Within PBEsol ΔSCF on r2SCAN+rVV10 geometries, a surface Mo atom (bonded to H, O and 10 Mo, and to C of the adsorbate; 1.0 Å below the adsorbate-free surface's top heavy atom) beside intact adsorbed AlEt3 on Mo(110), with half a layer of O in threefold hollows (2×1) (coverage 0.89 per nm²) (remark: its lab check passed, but had no case like this; at best metastable, as a reacted form is lower) is found to have a core-level Mo 3d5/2 binding energy (from the Fermi level, calibrated to one measured line) of 228.10 eV and a core-level Mo 3d5/2 binding-energy shift (relative to the substrate's own line) of 0.20 eV.